Computed values

crystal & symmetry & functional & formation energy [eV per atom] \\
\hline
In3AlGa2P3As3 & P31c & PBE & -0.28 \\
ordered Cd0.5Zn0.5WO4 & P2 & PBEsol & -1.93 \\